Simulation summary

According to PBEsol, Mg2SiGeO6 (space group Amm2) (2 + 2 superlattice) has a mean electron effective mass of 0.38 m_e.
At the PBEsol level, NaCuMnSe2 (space group P3m1) shows a mean electron effective mass of 2.03 m_e.